La3 Lu1 O6(11-20) surface (P3m1, No. 156), 7.7 Å slab by DFT (PBE) → mean distance to the nearest neighbour 2.243 Å, distance between the film's outermost nuclei 6.333 Å, shortest distance between two atoms 2.086 Å
hexagonal CrSi2(0001) surface, 8.5 Å slab by DFT (PBE) (remark: doubtful) → mean distance to the nearest neighbour 2.398 Å, distance between the film's outermost nuclei 6.463 Å, shortest distance between two atoms 2.338 Å
Co1 Fe3(010) surface (Cmmm, No. 65), 7.9 Å slab by DFT (PBEsol) → mean distance to the nearest neighbour 2.387 Å, distance between the film's outermost nuclei 5.995 Å, shortest distance between two atoms 2.336 Å
In1 Pb4 Te5(110) surface (I4/mmm, No. 139), 6.4 Å slab by DFT (PBEsol) → mean distance to the nearest neighbour 2.994 Å, distance between the film's outermost nuclei 3.432 Å, shortest distance between two atoms 2.963 Å
Bi1 In1, (100)-oriented film, ~12 Å thick, outermost Bi replaced by P by DFT (PBEsol) → mean distance to the nearest neighbour 2.809 Å, height between the outermost atoms 9.213 Å, distance from a replaced site to the nearest atom of the rest of the film 2.608 Å
Al2 As3 Ga3 P2(11-20) surface (R3m, No. 160), 8.0 Å slab by DFT (PBE) → mean distance to the nearest neighbour 2.409 Å, distance between the film's outermost nuclei 6.698 Å, shortest distance between two atoms 2.331 Å
ordered In0.5Al0.5Sb(11-20) surface (P3m1, No. 156), 11.2 Å slab by DFT (PBEsol) → mean distance to the nearest neighbour 2.699 Å, distance between the film's outermost nuclei 9.677 Å, shortest distance between two atoms 2.638 Å
Fe2 O3(0001) surface (R-3c, No. 167), 8.9 Å slab by DFT (PBE) → mean distance to the nearest neighbour 1.888 Å, distance between the film's outermost nuclei 7.896 Å
In3 N1 P1 Sb1(11-20) surface (P3m1, No. 156), 6.1 Å slab by DFT (PBEsol) → mean distance to the nearest neighbour 2.382 Å, distance between the film's outermost nuclei 5.229 Å, shortest distance between two atoms 2.085 Å
C1 Ge1 Si2(11-20) surface (P3m1, No. 156), 8.6 Å slab by DFT (PBEsol) → mean distance to the nearest neighbour 2.056 Å, distance between the film's outermost nuclei 8.586 Å, shortest distance between two atoms 1.758 Å
O4 Ru1 V1(010) surface (Cmmm, No. 65), 9.9 Å slab by DFT-LDA → mean distance to the nearest neighbour 1.852 Å, distance between the film's outermost nuclei 9.408 Å, shortest distance between two atoms 1.718 Å
MnFePdNi (Pmm2), (110) surface, 8.5 Å film by DFT (PBEsol) → mean distance to the nearest neighbour 2.446 Å, distance between the film's outermost nuclei 6.773 Å, shortest distance between two atoms 2.387 Å